Computed values

| Formula | System | Method | Remark | Result |
|---|---|---|---|---|
| a Ge dangling bond (backed by two Si and one Ge) with N in place of the Ge near the interface of SiO2 on relaxed Si0.25Ge0.75(001) | 0.9 Å into the Si0.25Ge0.75 from interface 1 | HISS | one site in one model; not checked against measurements | passivation reaction energy (negative if exothermic) exchanging atoms with N2 molecules and Ge (Fermi level at mid-gap of Si0.25Ge0.75) -0.34 eV |
| amorphous InGaZnO_x (In/Ga/Zn molar ratio 2/3/1) | Ga atom (bonded to 5 O; 3.55 Å from the defect) at an O vacancy (charge 0; the missing O was bonded to 2 In, 1 Ga and 1 Zn; nearest metals In at 1.9 Å, Ga at 2.2 Å, Zn at 2.4 Å, In at 2.8 Å and Ga at 3.5 Å) | r²SCAN | such values missed their lab check; a learned potential made the glass | ⁷¹Ga C_Q -23.8 MHz; EFG asymmetry parameter η 0.30 |
| vacant oxygen site near the boundary between the Al2O3 overlayer and indium-terminated InAs(001) | 0.4 Å into the amorphous Al2O3 from interface 1, the upper cation-terminated (001) face of InAs against Al2O3, total charge 0, reaction: the O vacancy + H2 → 2 H on its cations | r²SCAN+rVV10 | one path at one site in one model; the H2 is bound to the site; an end point may not be fully relaxed; may include a change elsewhere in the stack; not checked against measurements | reverse energy barrier 0.90 eV |
| zinc-blende indium phosphide | (Mg_In–P_In) defect complex, charge -1, C1 symmetry, atom: the defect's P, with 3 P as neighbours | r²SCAN | further local modes may be missing | on-site force constant along the stiffest axis (all other atoms fixed) 12.2 eV/Å²; on-site IFC (intermediate axis, other atoms fixed) 11.0 eV/Å²; self-force constant along the softest principal axis with the rest of the lattice frozen 5.90 eV/Å² |
| bare Cu(100) | C atom (in C6H16NSi; bonded to H, N and 2 C; one of 2 alike) of reacted SiH3(NiPr2) (split into C6H16NSi (on Cu) and H (on Cu)), coverage 0.99 per nm² | PBEsol ΔSCF on r²SCAN+rVV10 geometries | not checked against measurements; other products may be lower; the hole is probably overscreened in this small cell | core-level C 1s binding-energy shift (relative to C bonded to H, N and 2 C in gaseous SiH3(NiPr2), after adding the adsorbate-free surface's work function) -1.18 eV |
| second transition state of W-O bond breaking during aqueous etching of WO3 with H3PO4 (modeled by the WO2(OH)-OWO2OH cluster) | 4 further explicit waters, etchant at 1 mol/L, a path on which the metal first binds the new group; at this point: H transfer | B3LYP-D4/C-PCM | - | W–O distance to the leaving group 1.945 Å; imaginary frequency magnitude 604 cm⁻¹ |
| AlN(0001) face with θ_OH = 3/4 and θ_H2O = 1/4 on the topmost Al sites | etch step *Al + *OH + HBr(g) → *Al-Br + H2O(g) (HBr turning OH into H2O), in-plane cell area of 1.00 nm² | HSE06-D3(BJ)//r²SCAN+rVV10 | not checked against measurements; includes a rearrangement after desorption; other bonds change too; the polar slab has an unscreened field; the surface is metastable, as it has a lower form | desorption energy of the gas-phase product 0.21 eV |
| amorphous In-Ga-O with In:Ga = 3:1 | O atom (bonded to 4 In; 2.68 Å from the defect) at interstitial H (charge -1; as H on metal; nearest metals In at 1.8 Å, In at 1.9 Å, In at 3.0 Å, In at 3.1 Å and In at 3.1 Å) | LAK on r²SCAN geometries | such values missed their lab check; a learned potential made the glass; usually not the lowest form at this charge | ¹⁷O QCC (C_Q) 2.60 MHz |
| wurtzite AlN with Mg on 16.7% of the cation sites and Sn on 16.7% of the cation sites | stress-free, one quasi-random Al32Mg8Sn8N48 cell, uniform polarization reversal through the layered hexagonal structure | r²SCAN+rVV10 | - | V/N_cation at the transition state 21.64 Å^3; c/a ratio at the transition state 1.285; calculated VBM–CBM gap (at the transition state) 1.7 eV |
| hydroxyl-covered m-HfO2(-111) with terminal OH at 2.3/nm², bridging OH at 2.3/nm² and H2O at 2.3/nm² | surface Hf atom (bonded to 7 O; 2.0 Å below the adsorbate-free surface's top heavy atom) beside intact adsorbed Hf(NMe2)4, adsorbed at an areal density of 0.76/nm² | r²SCAN+rVV10 | at best metastable, as a reacted form is lower; a bond of the surface opens | shortest Hf–O bond length 2.04 Å; d_max(Hf–O) 2.31 Å |
| O vacancy in the vicinity of the a-SiO2/a-Hf0.5Zr0.5O2 interface | 0.3 Å into the amorphous Hf0.5Zr0.5O2 from interface 1, total charge +2, reaction: H in the O vacancy + H on a nearby anion → the vacancy + H2 | r²SCAN + harmonic transition-state theory | one path at one site in one model; may include a change elsewhere in the stack; more than one step, with one saddle converged; only H's modes are counted; no tunnelling; not checked against measurements | hydrogen/deuterium rate ratio of the forward reaction at 125 °C 2.6; hydrogen/deuterium rate ratio of the forward reaction at 400 °C 1.9; reverse H/D kinetic isotope effect at 125 °C 1.4; reverse H/D kinetic isotope effect at 400 °C 1.6 |
| reaction Cu(hfac)2(g) + 2 Al(C2H5)3(g) → CuAl2(s) + 3/2 CF3CHCHC(CF3)O(g) + 6 C2H4(g) + 5/2 CO(g) + H2(g) + 3 HF(g) | hfac: hexafluoroacetylacetonate | rev-vdW-DF2 | this method missed its lab check, putting depositions too far uphill | electronic energy change of the reaction, ΔE 5.55 eV; ΔG at 200 °C with each gas at 1 bar -3.04 eV; ΔG at 300 °C with each gas at 1 bar -4.66 eV; ΔG at 400 °C with each gas at 1 bar -6.26 eV |
| reaction SiH2Cl2* → SiHCl2* + H* on Si-terminated CoSi2(111) precovered with 1.8 PF3 per nm² | A = 1.12 nm² | harmonic transition-state theory on r²SCAN+rVV10//rev-vdW-DF2 | the same calculation in rev-vdW-DF2 missed its lab check on clean surfaces' barriers | log10 of the forward rate coefficient in s⁻¹ at 200 °C 7.2; log10 of the forward rate coefficient in s⁻¹ at 300 °C 8.0; log10 of the forward rate coefficient in s⁻¹ at 400 °C 8.6; log10 of the reverse rate constant in s⁻¹ at 300 °C, per site at unit coverages -1.7; log10(reaction probability per collision from the gas) at 300 °C, site blocking by the layer ignored -4.3 |
| amorphous In-Zn oxide (In:Zn = 2:1) | O atom (bonded to 4 In; 3.67 Å from the defect) at an O vacancy (charge 0; the missing O was bonded to 1 In and 2 Zn; nearest metals Zn at 1.7 Å, In at 1.8 Å, Zn at 2.4 Å, In at 3.5 Å and In at 3.5 Å) | r²SCAN | not checked against measurements; a learned potential made the glass; includes a lasting rearrangement of the glass; with the core hole its sign may differ | initial-state oxygen 1s core-electron binding energy minus its mean value in the film without defects 0.24 eV; ΔEB(O 1s, initial state) with respect to the same site in the defect-free cell 0.01 eV |
| gaseous ZnCl(OPh) | name: chloro(phenoxo)zinc | G0W0@ωB97X-D3(BJ)//ωB97X-D3(BJ) | not checked against measurements | binding energy of occupied level 20 counted down from the HOMO, degenerate levels counted once 23.6 eV; binding energy of occupied level 21 counted down from the HOMO, degenerate levels counted once 24.9 eV; binding energy of occupied level 22 counted down from the HOMO, degenerate levels counted once 26.2 eV; binding energy of occupied level 23 counted down from the HOMO, degenerate levels counted once 31.0 eV |
| zinc-blende gallium phosphide | (Si_Ga–Te_P) defect complex, charge +1, spin 1/2, about C3v symmetry, nucleus: Ga with 4 P at 2.35 to 2.39 Å, 3.93 Å from the atom with the most spin, mean of 6 alike | PBEsol on HSE06 geometries | this charge is never the stable one | local spin population from Voronoi analysis 0.018 electrons |